Q: What does r2SCAN+U give for MnCr₃V₄O₁₆ [P2/m]?
A: The formation energy is -2.32 eV atom⁻¹.

Q: What does r²SCAN give for Sc₃O₂N [Immm]?
A: The formation energy is -2.90 eV atom⁻¹.

Q: What does r²SCAN give for Y₂Zr₂N₃ [R3̄m]?
A: The formation energy is -1.61 eV atom⁻¹.

Q: What does r²SCAN give for rock salt hafnium monocarbide [Fm3̄m]?
A: The formation energy is -1.10 eV atom⁻¹.
Measurements on it find a formation enthalpy of -52.3 kcal/mol (298 K).

Q: What does r²SCAN give for Tb₂CuAl [P4/mmm]?
A: The formation energy is -0.34 eV atom⁻¹.

Task: estimate the r²SCAN result for Y₂SbSe [R3̄m].
Answer: formation energy -1.71 eV atom⁻¹

Task: estimate the r²SCAN result for FeSiB [C2/m].
Answer: formation energy -0.18 eV atom⁻¹

Q: What does r²SCAN give for BaZn₂(PO₄)₂ [P2₁/c]?
A: The formation energy is -2.51 eV atom⁻¹.

Task: estimate the r2SCAN+U result for Ba₂VSi₂O₈ [P4bm].
Answer: formation energy -3.17 eV atom⁻¹

Q: What does r2SCAN+rVV10 give for Mg₂HgTe₃ [Cc]?
A: The formation energy is -0.73 eV atom⁻¹.

Task: estimate the r²SCAN result for Mn₃Co₄Si [R3̄m].
Answer: formation energy -0.30 eV atom⁻¹

Q: What does r2SCAN+U give for CaMnTi₂O₆ [P4₂mc]?
A: The formation energy is -3.13 eV atom⁻¹.

Q: What does r2SCAN+rVV10 give for AgCd₂InSe₄ [Pmn2₁]?
A: The formation energy is -0.61 eV atom⁻¹.

Task: estimate the r2SCAN+rVV10 result for pyrite-type ZnSe2 [Pa-3].
Answer: formation energy -0.45 eV atom⁻¹

Task: estimate the r2SCAN+rVV10 result for AlSnF₅ [Immm].
Answer: formation energy -3.17 eV atom⁻¹

Q: What does r²SCAN give for rubidium aluminate [Fd3̄m]?
A: The formation energy is -2.77 eV atom⁻¹.

Task: estimate the r²SCAN result for Mn₆Ni₁₆Si₇ G-phase.
Answer: formation energy -0.52 eV atom⁻¹

Q: What does r2SCAN+rVV10 give for SrBiS2F [P4/nmm]?
A: The formation energy is -2.03 eV atom⁻¹.

Task: estimate the HSE06 result for CsPd₂O₃ [R3̄m].
Answer: formation energy -0.78 eV atom⁻¹

Q: What does r²SCAN give for KTlO2 [P63/mmc]?
A: The formation energy is -1.18 eV atom⁻¹.

Q: What does r²SCAN give for Sc₂SnC [P6₃/mmc]?
A: The formation energy is -0.79 eV atom⁻¹.

Q: What does r²SCAN give for La₅Si₂Te₂ [Cmce]?
A: The formation energy is -1.21 eV atom⁻¹.

Q: What does r²SCAN give for BaSmAl₄ [F4̄3m]?
A: The formation energy is -0.34 eV atom⁻¹.

Q: What does r²SCAN give for CaBe₁₃ [Fm3̄c]?
A: The formation energy is -0.10 eV atom⁻¹.

Task: estimate the r²SCAN result for Na3LaO3 [Pm-3m].
Answer: formation energy -2.23 eV atom⁻¹

Task: estimate the PBEsol result for Tb2Co3Ge5 [Ibam].
Answer: formation energy -0.67 eV atom⁻¹

Task: estimate the r²SCAN result for Rb₂PdF₆ [Fm3̄m].
Answer: formation energy -2.34 eV atom⁻¹

Q: What does r2SCAN+rVV10 give for ZnH2Se2O8 [P21/c]?
A: The formation energy is -0.93 eV atom⁻¹.

Q: What does r²SCAN give for HfHg₆ [P4/mmm]?
A: The formation energy is 0.08 eV atom⁻¹.

Q: What does r²SCAN give for Sr₅Nb₄O₁₅ [P3̄c1]?
A: The formation energy is -3.21 eV atom⁻¹.

Q: What does r2SCAN+U give for MnTi₂S₆ [P3̄m1]?
A: The formation energy is -1.09 eV atom⁻¹.

Q: What does r2SCANh give for CuInSeS [I2₁2₁2₁]?
A: The formation energy is -0.65 eV atom⁻¹.